Formula	Space group	Method	Computed bandgap [eV]
MgNaSb	F-43m, No. 216	M08-HX	3.56
PbHg3Se2Te2	Cm	AM05	0.16